SrCaPd2CuGe3 (#1); DFT-HSE06; formation energy: -0.7 eV per atom
ZrPtSSe3 (#6), 2D sheet, 1L; r2SCAN+D3(BJ)-ATM; formation energy: -0.9 eV per atom